[B1WC] hexagonal SnS (No. 186), under 1.5 GPa (remark: doubtful: it includes the strain energy of another functional's geometry): ΔH relative to the NaCl-type structure = 201.2 meV per atom
[SCAN] GeSe (F-43m), at 2 GPa (remark: doubtful: it includes the strain energy of another functional's geometry): ΔH relative to the NaCl-type structure = 392.3 meV per atom
[RPA@r2SCAN] wurtzite InSb (P63mc), at 1 GPa: ΔH relative to the NaCl-type structure = -99.07 meV per atom